We ran DFT (PBEsol) on tetragonal La2ScYO6 (P4/mmm) and found that its E_f is -3.25 eV/atom.

We ran r²SCAN+rVV10 on trigonal HfMoS3Te (P3m1) and found that its E_f is -0.99 eV/atom.

We ran MACE-MPA-0 (machine-learned potential) on tetragonal CoNiSn4 (P4/nmm) and found that its E_f is -0.14 eV/atom.

When monoclinic Sc5In2N7 (C2/m) is calculated with r²SCAN+rVV10 (remark: doubtful: it includes the strain energy of another functional's geometry), the E_f is -1.62 eV/atom.